Task: estimate the vdW-DF-cx result for a 2D sheet of InTe (indium monotelluride) [R3m, no. 160] (3 layers) (remark: doubtful).
Answer: ionization potential 5.00 eV

Task: estimate the PET-MAD-S 1.6 (machine-learned potential) result for ScAgGe [P-62m, no. 189].
Answer: volume 18.3 Å³ per atom

Task: estimate the LDA result for MoP [P-6m2] (remark: doubtful: it includes the strain energy of another functional's geometry).
Answer: formation energy -0.76 eV per atom

Q: What does PW91 give for chalcopyrite cadmium germanium arsenide (110) [I-42d, no. 122] (6.4 Å film)?
A: The ionization potential is 5.09 eV.